Ba$_{16}$Cu$_{7}$ThHfTe$_{7}$O$_{48}$ (space group P4/mmm)
functional: r2SCAN+U
energy of formation: -2.3 eV per atom

Ag$_{15}$CuTaP$_{15}$N$_{32}$ (space group I-4)
functional: r2SCANh
energy of formation: -0.2 eV per atom

Th2GeC (space group R-3m)
functional: r2SCAN+rVV10
energy of formation: -0.6 eV per atom

Mg$_{3}$W$_{4}$Se$_{4}$S$_{4}$Cl$_{6}$ (space group P1)
functional: r2SCAN+rVV10
energy of formation: -1.4 eV per atom